DFT results

B3LYP-D4/C-PCM with 12 explicit outer waters run on aqueous [Ti(C3H2O4)(H2O)4]⁺, octahedral, doublet, ligand bound by 2 carboxyl O; ligand, in any protonation state: malonate finished: average bond distance between Ti and the carboxyl O of the ligand = 2.009 Å, mean Ti–O(H2O) bond length = 2.079 Å, number of H-bonds donated by the solute to the outer waters = 8, no. of H-bonds accepted from outer H₂O = 3